{"formula": "InAlAsCl", "sg": "R3m, #160", "xc": "PBE0@PBE", "calculated smallest direct gap [eV]": 2.718}